* NiZnAs (space group F-43m): PBEsol average DOS within approximately ±0.4 eV of the Fermi level 0.417 states/eV per atom
* Hf8Ga2C3N3 (space group P-3m1): HSE06 average DOS within approximately ±0.4 eV of the Fermi level 0.183 states/eV per atom
* NdIrInGa4 (space group P4/mmm): mBEEF average DOS within approximately ±0.4 eV of the Fermi level 0.440 states/eV per atom, spin polarization ratio near the Fermi energy 32.39 %, largest local magnetic moment (spin contribution) 2.927 μB
* D022 vanadium trialuminide, Au incorporated on the vanadium sublattice, doped with 20% gold: r²SCAN average DOS within approximately ±0.4 eV of the Fermi level 0.349 states/eV per atom
* K2WCl4Br2 (space group I4/m), neutral W-on-Br antisite, 36-atom supercell: PBEsol (remark: doubtful: a missing or small moment may come from starting with too little spin, or none) average DOS within approximately ±0.4 eV of the Fermi level 0.638 states/eV per atom
* Ta4V4Fe3Co (space group P4/nbm): r²SCAN average DOS within approximately ±0.4 eV of the Fermi level 1.152 states/eV per atom, enthalpy of mixing ΔH_mix from the P4/nbm end members TaVCo and TaVFe -1.800 meV atom⁻¹
* La2AuCu2 (space group P4/mbm), neutral Au vacancy defect, 30-atom supercell: HSE03 average DOS within approximately ±0.4 eV of the Fermi level 0.687 states/eV per atom
* ScWCr4 (space group F-43m), neutral Cr-on-Sc antisite, 24-atom supercell: LDA average DOS within approximately ±0.4 eV of the Fermi level 0.953 states/eV per atom, spin polarization ratio near the Fermi energy 10.07 %, total magnetization of the cell 2.943 μB, largest local magnetic moment (spin contribution) 1.886 μB
* Mg2La3Ag (space group C2/m), Y incorporated on the La sublattice (next to 4 Ag, 6 La and 4 Mg), sublattice concentration 1/12: TASK average DOS within approximately ±0.4 eV of the Fermi level 0.781 states/eV per atom
* Sc3MnS6 (space group R3): r²SCAN average DOS within approximately ±0.4 eV of the Fermi level 0.255 states/eV per atom, spin polarization ratio near the Fermi energy 98.35 %, largest local magnetic moment (spin contribution) 3.920 μB
* MgAg2AsS4 (space group I-4), Cd substituting for Ag (site 2 of 2), 1 in 8: WC average DOS within approximately ±0.4 eV of the Fermi level 0.227 states/eV per atom
* TaMoN (space group P4/nmm), Se incorporated on the N sublattice, doped with 12.5% selenium: r2SCAN+SOC average DOS within approximately ±0.4 eV of the Fermi level 0.268 states/eV per atom
* YTe2 (space group P4/nmm), neutral Te-on-Y antisite, 24-atom supercell: HSE03 (remark: doubtful: the cell's symmetry or starting geometry may have kept it from a lower structure) average DOS within approximately ±0.4 eV of the Fermi level 0.296 states/eV per atom
* LaScPd6 (space group P4/mmm): r2SCAN+SOC average DOS within approximately ±0.4 eV of the Fermi level 0.418 states/eV per atom
* Sr3Ca5 (space group R-3m): PBEsol average DOS within approximately ±0.4 eV of the Fermi level 1.218 states/eV per atom
* Ge3Si11C2 (space group P1), N substituting for C (next to 4 Si), 1 in 4: r²SCAN average DOS within approximately ±0.4 eV of the Fermi level 0.133 states/eV per atom
* YRuGa5 (space group P4/mmm), neutral interstitial He, 28-atom supercell: PBEsol average DOS within approximately ±0.4 eV of the Fermi level 0.322 states/eV per atom
* Co5Ga3Sn2 (space group P21/m), neutral Sn vacancy defect (8-fold site), 40-atom supercell: PBEsol (remark: doubtful: it relaxed to a cell whose proportions differ from the given one's by over 8%) average DOS within approximately ±0.4 eV of the Fermi level 1.089 states/eV per atom, spin polarization ratio near the Fermi energy -17.06 %, total magnetization of the cell 5.543 μB, largest local magnetic moment (spin contribution) 0.993 μB
* Ca2La2Pd2CuAg (space group Cm): AM05 average DOS within approximately ±0.4 eV of the Fermi level 0.691 states/eV per atom
* Ni4AuAl3 (space group P4/mmm), Pb incorporated on the Al sublattice (site 1 of 3), sublattice concentration 1/12: HSE06 average DOS within approximately ±0.4 eV of the Fermi level 0.353 states/eV per atom
* TiCu2Al (space group Fm-3m), Sb substituting for Cu, 1 in 16: r2SCAN-L average DOS within approximately ±0.4 eV of the Fermi level 0.514 states/eV per atom
* Zr3IrRhAuZn3 (space group P3): r²SCAN average DOS within approximately ±0.4 eV of the Fermi level 0.582 states/eV per atom
* Ag6Cu (space group I4/mmm): r²SCAN average DOS within approximately ±0.4 eV of the Fermi level 0.263 states/eV per atom
* Y3Cu9Al2 (space group C2/m): PBEsol average DOS within approximately ±0.4 eV of the Fermi level 0.521 states/eV per atom